Simulation summary

crystal, symmetry, case, functional, remark, result
ordered Cd₀.₆₂₅Zn₀.₃₇₅Se, Cm, "neutral V_Cd (site 4 of 5), relative to the pure elements, supercell of 32 atoms", r2SCAN, -, E_form 3.58 eV
Hf3Zn2, P4/mmm, "(110) surface, 6.8 Å film", HSE06, doubtful: it includes the strain energy of another functional's geometry, surface energy per unit area 1.85 J/m^2
Cu₂Si, P4/nmm, -, LDA, -, calculated energy band gap 0.00 eV
ordered Ge₀.₇₅Si₀.₂₅, C2, "Ga_Si (next to 3 Ge and 1 Si), 1 in every 6 substituted", rSCAN, doubtful: it includes the strain energy of another functional's geometry, substitution energy 0.41 eV
Sn₂PbMgTe₄, P2/m, -, r2SCAN, -, a 7.720 Å; unit-cell parameter b 4.480 Å; c-axis length 7.776 Å
CrSiTe₃, R3̄, -, r²SCAN+D3(BJ), -, V/N 27.7 Å3/atom
CrB-type ScSi, -, "Ta_Sc, 1 in every 14 substituted", PET-OMat-S (machine-learned potential), -, substitution energy 0.90 eV
V11Mo, Immm, "neutral V vacancy (site 1 of 5), 24-atom cell", HSEsol, -, density of states N(E) averaged over approximately EF ± 0.4 eV 1.079 states/eV per atom
Ir₅Ti₆ (010), Cmmm, t_film = 6.3 Å, r2SCAN, -, density of states N(E) averaged over approximately EF ± 0.2 eV 0.582 states/eV per atom
Fr2CoF6, Fm-3m, "Cs substituting for Fr, 12.5% Cs", HSE06, "doubtful: the run may have ended in a false, metastable or unconverged electronic or spin state", calculated widest DOS gap near the Fermi level EF 3.299 eV; calculated electronic gap between occupied and empty levels 3.299 eV; total spin moment per cell 4 μB; max. atomic spin moment ms 1.148 μB
Bi₂In₃Ba₂ (100), C2/m, t_film = 11.5 Å, r2SCAN, doubtful: it includes the strain energy of another functional's geometry, surface energy per unit area 0.38 J/m^2
WV₂B₆, P6/mmm, -, r2SCAN, -, a 5.228 Å; c-axis length 3.091 Å
RbScFeCl6, P312, -, M11, doubtful, calculated widest DOS gap near the Fermi level EF 10.36 eV
Pt₂Mo (100), Immm, t_film = 5.5 Å, HSEsol+SOC, -, density of states N(E) averaged over approximately EF ± 0.2 eV 0.361 states/eV per atom
Zn₃Fe₄, -, "(001) film, ~10 Å slab cut parallel to the {100} planes of the cubic parent structure", LDA, -, density of states N(E) averaged over approximately EF ± 0.2 eV 0.994 states/eV per atom; degree of spin polarisation around EF 22.52 %; max. atomic spin moment ms 1.890 μB
TiFe2Ga, Fm-3m, "(110) surface, 4.1 Å film", PBEsol+DMFT, -, largest lasting magnetic moment of any d shell in the paramagnetic regime 1.054 μB; largest instantaneous d-shell moment m_inst 2.022 μB; quasi-particle mass in units of the bare band mass 2.366
CdI2-type HfTe₂, -, "Se_Te, 1 in every 18 substituted", rVV10, -, substitution energy -0.73 eV
SrUO4, R-3m, -, HSE06, -, calculated min. direct gap 3.996 eV
ordered Rb₀.₅K₀.₅Au (110), Amm2, t_film = 10.0 Å, MGGAC, -, electron affinity 2.45 eV
BiSnAuNi, P3m1, -, PBEsol, -, C13 77.74 GPa; C33 156.1 GPa; C44 38.68 GPa; isotropic Poisson ratio (VRH) 0.354; isotropic aggregate VP 3.497 km/s; vt (polycrystal) 1.661 km/s
Au₁₅Pt, P6̄m2, -, SG4, -, density of states N(E) averaged over approximately EF ± 0.4 eV 0.336 states/eV per atom
Y₂SrF₈ (001), C2, t_film = 5.1 Å, LDA, -, ionization potential (IP) 8.55 eV
Zn₂CdMg₂Se₅, Imm2, -, PBEsol, -, vt (polycrystal) 2.048 km/s; θD^el 234.5 K
ScAuSnS2Se, Cmcm, "(010) surface, 7.0 Å film", PBEsol, -, surface energy per unit area 0.30 J/m^2